## C$_{27}$H$_{20}$Br$_{2}$O$_{3}$ [P1, No. 1]
r2SCAN+rVV10 results
bulk modulus: 12 GPa

## VF4 [Pmna]
r2SCAN+U+rVV10 results
bulk modulus: 30 GPa

## C6H14Cl2MnN2O4 [P21]
r2SCAN+rVV10 results
bulk modulus: 17 GPa

## YTaB$_{4}$ [P6/mmm, No. 191]
r²SCAN results
bulk modulus: 233 GPa

## Fe$_{6}$Ge$_{2}$B [P$\bar{6}$2m, No. 189]
r²SCAN results
bulk modulus: 181 GPa

## BiRhSbO6 [P-31c]
r²SCAN results
bulk modulus: 124 GPa

## CrTaS$_{4}$ [P2/m, No. 10]
r2SCAN+rVV10 results
bulk modulus: 38 GPa

## orthorhombic ordered Ta₀.₅Nb₀.₅CuAl [Amm2, #38]
r²SCAN results
bulk modulus: 177 GPa